First-principles data

With rev-vdW-DF2, we obtain for (CH3)2NNH2 adsorbed on the (111) surface of Rh precovered with 2.5 Me-amd per nm² (1.57 nm² cell, Me-amd: N,N'-dimethylacetamidinate) a net Bader charge on the adsorbate of 0.20 e, a work function change on adsorption of -0.32 eV and a highest harmonic wavenumber of the adsorbate of 3307 cm-1.